Computed values

- (101) W3B2 surface (P4/mbm, No. 127), thickness t = 7.0 Å: HSE06 calculated bandgap 0.00 eV
- TiIr3 (P63/mmc), (0001) surface, 8.8 Å film: GGA-PBEsol calculated bandgap 0.00 eV
- (110) BaSr3Zn2 surface (C2/m, No. 12), thickness t = 8.6 Å: HSE06 calculated bandgap 0.00 eV
- RbNaCdSe2 (Cccm, No. 66): mTASK calculated bandgap 3.68 eV
- (100) Rb5Cl4I surface (C2/m, No. 12), thickness t = 6.8 Å: HSE12s calculated bandgap 4.21 eV
- (110) Sn3GeSe4 surface (P2/c, No. 13), thickness t = 10.5 Å: HSE06 calculated bandgap 0.87 eV
- La2Ir3Hg (R-3m, No. 166): HSE06 calculated bandgap 0.00 eV
- Sr2NiCu3Si2 (P3m1), (11-20) surface, 10.2 Å film: HSE03 calculated bandgap 0.00 eV
- Hf2TiSe2Te4 (C2/m, No. 12), 2D sheet, 2L: HSE06+D3(BJ) calculated bandgap 0.00 eV
- Pd3Au4 (Immm), (010) surface, 5.9 Å film: optB88-vdW calculated bandgap 0.00 eV
- LiGaSi2O6 (C2/c), (001) surface, 7.4 Å film: HISS calculated bandgap 4.94 eV
- (001) Pt5Ni7 surface (C2/m, No. 12), thickness t = 5.5 Å: PBEsol+DMFT calculated bandgap 0.00 eV
- TbNi2Si2 (I4/mmm): GGA-PBEsol calculated bandgap 0.00 eV
- (110) TiV5 surface (C2/m, No. 12), thickness t = 7.3 Å: GGA-PBEsol calculated bandgap 0.00 eV
- (100) Ta4Ga2C surface (Pbam, No. 55), thickness t = 3.6 Å: HSE06 calculated bandgap 0.00 eV
- (110) β-PbO2 surface (P4_2/mnm, No. 136), thickness t = 3.5 Å: HSEsol calculated bandgap 0.00 eV; vs experiment: bulk PbO2 (β, P42/mnm): optical gap 1.7 eV
- Ga2Se3S2 (Cm, No. 8): HSE06 calculated bandgap 2.80 eV
- RuPdP (F-43m), (110) surface, 7.8 Å film: HSE06 calculated bandgap 0.00 eV
- (110) SrLa2Ag surface (P4mm, No. 99), thickness t = 10.6 Å: HSE03 calculated bandgap 0.00 eV
- (110) TiIrPdCu surface (F-43m, No. 216), thickness t = 10.7 Å: HSE06 calculated bandgap 0.00 eV
- Ca4ZnO5 (I4, No. 79): HISS calculated bandgap 5.77 eV
- (11-20) HfTaSi2C4 surface (P3m1, No. 156), thickness t = 6.5 Å: GGA-PBEsol calculated bandgap 0.56 eV
- BaIr2Sn2, slab model of the (010) surface, film thickness ~12 Å, plane indexed on the ordered lattice, Si replacing the outermost Sn atoms: r²SCAN calculated bandgap 0.00 eV
- Ba4Cd2As3P (Cm, No. 8): PBEsol+D3(BJ) calculated bandgap 0.90 eV
- (100) Ga2AsSb surface (Pmn2_1, No. 31), thickness t = 6.2 Å: HISS calculated bandgap 0.85 eV; vs experiment: bulk GaAs0.5Sb0.5 (alloy, F-43m): band gap 0.81 eV
- (11-20) BaSr2Ca4 surface (P3m1, No. 156), thickness t = 4.0 Å: HSE06 calculated bandgap 0.00 eV
- Hf2SnS5Se (Cm, No. 8), 2D sheet, thickness 1 layer: HISS calculated bandgap 1.95 eV
- (110) MgTiCuIn surface (P4mm, No. 99), thickness t = 8.5 Å: r2SCAN+rVV10 calculated bandgap 0.00 eV
- LiF2H (R-3m, No. 166): vdW-DF2 calculated bandgap 7.80 eV
- CsNaTlBi (R3m, No. 160): HSE06 calculated bandgap 0.58 eV
- MgLaNi2P2 (P-3m1), (11-20) surface, 5.9 Å film: HSE06 calculated bandgap 0.00 eV
- Ba2MgF6 (P-3m1), (10-10) surface, 19.9 Å film: HSE06 calculated bandgap 6.72 eV